Calculated properties

When an O atom (neighbours Ga at 1.87 Å (which has 4 O), Zn at 2.01 Å (4 O), Zn at 2.06 Å (4 O), Zn at 2.12 Å (5 O)) in amorphous oxide of Ga and Zn in the atomic ratio 1:2 (defect-free quenched configuration #4, spectral broadening 1 eV, measured ZnO peak used as the energy calibration standard) is calculated with r²SCAN with a full core hole (remark: such values missed their lab check; a learned potential made the glass), the X-ray absorption onset E_onset at the O K edge (0.25 Mb criterion) is 532.19 eV, the centroid energy of the O K-edge absorption spectrum between 528 and 548 eV is 538.62 eV, the position of the 1st of 3 absorption peaks at the O K edge is 534.2 eV, the O K-edge absorption peak energy (2nd of 3 peaks) is 539.6 eV and the energy of the 3rd of 3 absorption maxima at the oxygen K edge is 542.0 eV.